Simulation summary

Pb$_{2}$SnSe$_{2}$Te (space group #44), (010) facet, 12.4-Å-thick slab | AM05 | calculated smallest valence-to-conduction band gap at the same k-point: 0.755 eV
SrMgSe$_{2}$ (space group #123) | DFT (PBEsol) | E$_{f}$: -1.52 eV atom⁻¹
AuCu$_{2}$Sn (space group #63) | PET-OMAD-S (machine-learned potential) | VRH shear modulus G: 24.15 GPa | E$_{VRH}$: 67.39 GPa
monoclinic Cd3SSeTe (space group #8), (010) face, 6.5 Å film | AM05 | ionisation energy: 5.54 eV